formula; symmetry; case; measured; method; remark; result
rhombohedral Bi2MgO4; R-3m; -; -; HSE06 hybrid DFT; -; "computed least direct gap 2.50 eV; computed band gap with spin-orbit coupling 1.75 eV"
tetragonal Zr6RuSb2; I4/mmm; -; -; r2SCAN meta-GGA; -; formation energy -0.47 eV/atom
orthorhombic Nb6O; Pmma; -; -; r2SCAN meta-GGA; -; formation energy -0.60 eV/atom
Zn3CoSe4; P-4m2; -; -; r2SCAN meta-GGA; -; formation energy -0.71 eV/atom
triclinic Bi3NbO8; P-1; -; -; r2SCAN meta-GGA; -; magnetic moment 0.00 μB/atom
orthorhombic ZnSiN2; -; -; -; HSE06 hybrid DFT; -; computed band gap 4.82 eV
Na2InGaGe4N8; P1; -; -; HSE06 hybrid DFT; -; "computed least direct gap 3.02 eV; computed band gap with spin-orbit coupling 2.91 eV"
monoclinic ordered CsGe0.5Si0.5; C2/c; -; -; HSE06 hybrid DFT; -; computed band gap 2.04 eV
Y6NiCuGe4; P2/c; -; -; r2SCAN meta-GGA; -; bulk modulus 81 GPa
tetragonal NbIr; P4/mmm; -; density 15.2 g/cm³ (L1_0); GGA-PBEsol; -; "density 15.22 g/cm³; energy above competing phases -2 meV/atom; states at Fermi level 0.79 per eV per atom"
Na2Si4O9; P-421m; -; -; HSE06 hybrid DFT; -; computed band gap 6.31 eV
BaCa11Si4Se10; P21/m; -; -; r2SCANh; -; volume 26.4 Å³/atom
Ba3CaMgSi2N6; P-1; -; -; an estimate of Ce³⁺'s light (r2SCAN+U ΔSCF and a learned potential's force constants, scaled to measurement); -; estimated energy of Ce³⁺'s 5d-4f emission 1.00 eV
orthorhombic BaHfTe3; Pnma; -; -; HSE06 hybrid DFT; -; computed band gap 0.35 eV
hexagonal AgBe4SbO7; P63mc; -; -; r2SCAN meta-GGA; -; "shear modulus 121 GPa; Young's modulus 304 GPa"
rhombohedral Th3Pt4; R-3; (14-50) face; -; r2SCAN meta-GGA; -; surface energy 1.25 J/m2
monoclinic PbMoO5; C2/c; -; -; r2SCAN+U; -; computed band gap 1.72 eV
tetragonal CaMgHf2O6; P42/nmc; -; -; r2SCAN meta-GGA; -; bulk modulus 186 GPa
triclinic La3YSi4O13; P-1; (1 0 0) face; -; r2SCAN meta-GGA; -; ionization potential 5.98 eV
trigonal Pt2Ga2Al; P-3m1; compare: mixture; -; BEEF-vdW; -; "formation energy in BEEF-vdW -0.669 eV per atom; spread of the formation energy over BEEF-vdW's ensemble 0.107 eV per atom; spread of the energy above the mixture of its competing phases 30 meV per atom; share of the ensemble in which it lies below the mixture of its competing phases 7 %"
cubic La7YAl8O24; Pm-3m; -; -; HSE06 hybrid DFT; -; formation energy -3.42 eV/atom
CuPF6; R-3; -; -; r2SCAN meta-GGA; -; "density 3.70 g/cm³; energy above competing phases 81 meV/atom; cohesive energy 3.93 eV/atom"
tetragonal RaSm50; I4/m; no spin; -; r2SCAN meta-GGA; 4f levels left out; computed band gap 0.00 eV
half-Heusler ScPtSb; F-43m; (1 1 1) face; -; r2SCAN meta-GGA; may be polar; surface energy 1.54 J/m2
orthorhombic NaLuSiO4; Pnma; (1 1 0) face; -; r2SCAN meta-GGA; -; surface energy 1.19 J/m2
monoclinic TlBa6Lu2Ta3O18; C2/m; (1 1 0) face; -; r2SCAN meta-GGA; -; surface energy 1.14 J/m2
rhombohedral YAg3Te3; R-3; -; -; DD-r2SCANH with spin-orbit coupling; -; excess of the least direct gap over the band gap by DD-r2SCANH 0.00 eV
Nb2Se; P4/ncc; -; -; r2SCAN+rVV10; -; formation energy -0.61 eV/atom
tetragonal ordered Mg0.5Zn0.5O; I41/amd; -; -; r2SCAN, without spin-orbit coupling, over all directions; -; electron effective mass 0.31 m_e
orthorhombic Cs2ZnHfS4; Fddd; -; -; HSE06 hybrid DFT; -; computed band gap 4.12 eV
GeSi3O8; P3221; -; -; r2SCAN meta-GGA; -; formation energy -2.70 eV/atom
tetragonal Lu2Al2S2F7; I4/mmm; -; -; r2SCAN meta-GGA; -; magnetic moment 0.00 μB/atom